According to HSE06 on r2SCAN+rVV10 geometries, brookite TiO2 with 1 Ba for Ti and 1 O vacancy in 8 formula units (lowest arrangement found, stress-free) (remark: the same calculation in r2SCAN+rVV10 missed its lab check; the rutile cell is partly reconstructed; the brookite cell is probably only metastable; the brookite cell is partly reconstructed; these methods wrongly put other TiO2 phases below rutile; the brookite cell's phonons weren't tested) has a relative phase energy E − E(rutile) of -11.5 meV per formula unit. At the r2SCAN+rVV10 level, α-PbO2-structured TiO2 with 1 S replacing O for every 8 formula units (no external stress) (remark: this method missed its lab check; functionals give different forms of the α-PbO2-type cell; these methods wrongly put other TiO2 phases below rutile; the α-PbO2-type cell's phonons weren't tested) shows a relative phase energy E − E(rutile) of -24.3 meV per formula unit.